DFT results

Nb$_{\mathrm{C}}$ in 3C-SiC (q = +3, Nb relaxed off-site to a vacancy–interstitial-like geometry, no electron–phonon scattering, defect density 1e20 cm⁻³) was studied in PBEsol (partly with r2SCAN force constants) + T-matrix and Boltzmann transport (remark: the same calculation in r2SCAN missed its lab check on dopants that give free carriers; the defect's scattering is probably a little low), where its mean phonon-defect scattering rate from the force-constant change alone (2 THz) equals 0.68 ns⁻¹, its mean phonon-defect scattering rate from the force-constant change alone (3 THz) equals 4.4 ns⁻¹, its mean phonon-defect scattering rate from the force-constant change alone (4 THz) equals 23 ns⁻¹, its mean phonon-defect scattering rate from the force-constant change alone (6 THz) equals 260 ns⁻¹, its mean phonon-defect scattering rate from the force-constant change alone (8 THz) equals 200 ns⁻¹ and its mean phonon-defect scattering rate from the force-constant change alone (12 THz) equals 220 ns⁻¹.